According to r²SCAN, orthorhombic La2NiPdSi4 in #38 has a colour CIELAB (L*) of 75, a colour CIELAB (a*) of 2, a colour CIELAB (b*) of 3 and a colour CIELAB (C*) of 4.
At the r2SCAN+rVV10 level, tetragonal Cs2NbI4F2 in #139 shows an energy above hull of 20 meV/atom, a cohesive energy of 3.66 eV/atom, a density of 4.28 g/cm³ and a formation energy with spin-orbit coupling of -1.881 eV/atom.
According to HSE06, BaPtCl4 in I-4m2 has a calculated least direct gap of 3.51 eV, a calculated band gap with spin-orbit coupling of 3.27 eV and a calculated least direct gap with spin-orbit coupling of 3.34 eV.
According to r²SCAN, orthorhombic Sc3Co6P5 in #59 has an electrons per atom (filled shells, Sc 3d) of 2.0, a band centre from the Fermi level (filled shells, Sc 3d) of -2.68 eV, an electrons per atom (filled shells, Co 3d) of 8.0, a band centre from the Fermi level (filled shells, Co 3d) of -2.19 eV, an electrons per atom (filled shells, P 3p) of 3.8 and a band centre from the Fermi level (filled shells, P 3p) of -4.97 eV.
According to r2SCAN+rVV10, Tl4GeSiS6 in P1 has an electron effective mass of 0.51 m_e.
According to r²SCAN, Li2NpSe3 in Cmmm has a mean Bader charge (Li) of 0.90 e, a mean Bader charge (Np) of 1.93 e and a mean Bader charge (Se) of -1.24 e.
According to r²SCAN, orthorhombic Y4CuSn8 in #25 has an absorption of a small sphere in water (400 to 700 nm) of 15 μm²/μm³ and an absorption of a small sphere in water (700 to 1350 nm) of 5.2 μm²/μm³.
At the r²SCAN level, MgRuCuSn in F-43m shows a calculated band gap of 0.00 eV.
At the r2SCAN+U+rVV10 shifted to the HSE06 gap level, orthorhombic NaMnIn2Cl5 in #36 shows a refractive index at long wavelengths of 2.02, an electronic permittivity of 4.07, a refractive index at 589 nm of 2.11, a birefringence at long wavelengths of 0.021, a birefringence at 589 nm of 0.046 and a Abbe number of 13.
According to r2SCAN+U, MnTiO3-II has a bulk modulus of 172 GPa. In the lab, MnTiO3 (R3c) shows a bulk modulus of 158 GPa (LiNbO3 type, MnTiO3 II).
At the r²SCAN level, HfZr in Pmma shows a mean Bader basin volume (Hf) of 25.2 Å³ and a mean Bader basin volume (Zr) of 20.6 Å³.
At the r²SCAN level, orthorhombic Y7Cu2Te2 in #44 shows a log moment slope with log volume of -0.35 and a hydrostatic bulk modulus of 60.1 GPa.
According to r2SCAN+SOC, cubic K2PtH6 in #225 has a valence spin splitting of 0.00 meV, a valence spin splitting coefficient α of 0.00 eV Å, a conduction spin splitting of 0.00 meV and a conduction spin splitting coefficient α of 0.00 eV Å.
According to r2SCAN+rVV10, triclinic C11H7ClO3 in #2 has a hole mass (at 9° from a) of 5.7 m_e, a hole mass (at 10° from the normal to the ac plane) of 11 m_e and a hole mass (at 4° from the normal to the ab plane) of 36 m_e.
At the r²SCAN level, monoclinic Ni8GeAs2 in #12 shows an electrons per atom (filled shells, Ni 3d) of 8.9, a band centre from the Fermi level (filled shells, Ni 3d) of -1.93 eV, an electrons per atom (filled shells, Ge 4s) of 1.5, a band centre from the Fermi level (filled shells, Ge 4s) of -10.09 eV, an electrons per atom (filled shells, Ge 4p) of 3.2 and a band centre from the Fermi level (filled shells, Ge 4p) of -4.65 eV.
According to r2SCAN+U+rVV10 shifted to the HSE06 gap, triclinic Tl3MoBr2Cl6 in #2 has a refractive index at long wavelengths of 2.22, an electronic permittivity of 4.92, a refractive index at 589 nm of 2.39, a birefringence at long wavelengths of 0.249, a birefringence at 589 nm of 0.306 and an onset of direct absorption at 1 per μm of 1.56 eV.
According to r²SCAN, tetragonal SrMg2Ga in #129 has a volume of 27.2 Å³/atom.
According to r²SCAN, monoclinic Nb2VW8 in #12 has a width of hyperbolic range of 0.00 eV and a mean interband ε2 from 800 to 2500 nm of 36.
According to r²SCAN, hexagonal Mg6CoIn2 in #189 has a states at the Fermi level of 0.38 per eV per atom.
At the r²SCAN level, orthorhombic Na3B20 in #65 shows a colour CIELAB (L*) of 43, a colour CIELAB (a*) of -3, a colour CIELAB (b*) of -12 and a colour CIELAB (C*) of 12.
At the r²SCAN level, trigonal V2W in #164 shows a magnetisation of 0.10 T and a spin polarisation at Fermi level of -12 %.
According to r2SCAN+rVV10, monoclinic C12H6O2Br4 in #5 has an electron mass (at 22° from the normal to the ab plane) of 2.1 m_e, an electron mass (along b) of 3.5 m_e and an electron mass (at 7° from [10−1]) of 8.1 m_e.
At the r²SCAN level, monoclinic Nd2W2O9 in #14 shows an electron density of states mass of 10 m_e, an effective density of conduction states at 300 K of 8.4e+20 per cm³, a distance to the next conduction band of 0.00 eV, a hole mass of 5.1 m_e, a hole density of states mass of 9.8 m_e and an effective density of valence states at 300 K of 7.7e+20 per cm³.
According to r²SCAN, tetragonal Ba2Ag3In4Al in #115 has a mean Bader charge (Ba) of 1.27 e, a mean Bader charge (Ag) of -0.65 e, a mean Bader charge (In) of -0.24 e and a mean Bader charge (Al) of 0.36 e.
At the r²SCAN level, hexagonal MnAuAl in #194 shows a mean Bader basin volume (Mn) of 12.4 Å³, a mean Bader basin volume (Au) of 27.6 Å³ and a mean Bader basin volume (Al) of 7.5 Å³.
At the HSE06 level, TlPuO3(SeO3) in P1 shows a calculated least direct gap of 2.51 eV.
At the r²SCAN level, tetragonal Ti2RhZn in #123 shows an absorption of a small sphere in water (400 to 700 nm) of 16 μm²/μm³ and an absorption of a small sphere in water (700 to 1350 nm) of 4.3 μm²/μm³.
According to r2SCAN+SOC, orthorhombic CrFeIr2 in #47 has an orbital moments (spins along a, Cr) of 0.076 μB, an orbital moments (spins along a, Fe) of 0.072 μB, an orbital moments (spins along c, Cr) of 0.077 μB and an orbital moments (spins along c, Fe) of 0.081 μB.
At the r²SCAN level, rhombohedral Mn3Ti3Se8 in #166 shows a largest spin moment within a sphere of 4.27 μB.
At the r2SCAN+SOC level, monoclinic Co2Ni3 in #12 shows a magnetic anisotropy constant of 0.87 MJ/m³, a magnetic anisotropy energy of 0.058 meV per magnetic atom, a magnetic anisotropy field of 1.7 T, a magnetic hardness parameter of 0.82, a bound on the energy product of 320 kJ/m³ and a spin magnetisation of 1.27 T. When Co0.4Ni0.6 (alloy, Fm-3m) is measured, the magnetic anisotropy constant is -0.0074 MJ/m³ (293 K, K1; composition in %). When Ni0.6Co0.4 (alloy, fcc, Fm-3m) is measured, the saturation magnetisation is 1.16 T.
According to r²SCAN, tetragonal TiTa2Ru in #139 has an interband ε2 (0.5 eV) of 64, an interband ε2 (0.75 eV) of 39, an interband ε2 (1 eV) of 30, an interband ε2 (1.25 eV) of 30, an interband ε2 (1.5 eV) of 27 and an interband ε2 (2 eV) of 23.
According to r2SCAN+rVV10, monoclinic Ca3Mg2Sb4 in #12 has a plasma frequency of 1.37 eV, a rms Fermi velocity of 4.06 ×10⁵ m/s, a resistivity times mean free path of 115 ×10⁻¹⁶ Ω m², a lowest plasma frequency of 0.71 eV, a highest plasma frequency of 1.77 eV and a resistivity times mean free path along best axis of 74.9 ×10⁻¹⁶ Ω m².